Computed values

According to HSE06 on r2SCAN geometries, cleavage along a (111) plane doped with Sn at Si sites in cubic silicon [Fd-3m, no. 227] (Sn areal density 1.95 nm⁻², i.e. 1 per 4 in-plane primitive cells, uncharged cell, interlayer spacing 2.36 Å at the cut) (remark: not checked against measurements; may depend on the slab's thickness; less certain, as the guest may lift the face's reconstruction) has a change in relaxed work of separation per Sn atom (bulk-to-surface segregation energy, negative if embrittling) of -0.77 eV, a relative change in relaxed W_sep vs. the pure crystal of -7.8 % and a relaxed W_sep (total for the two surfaces) of 2.82 J m⁻².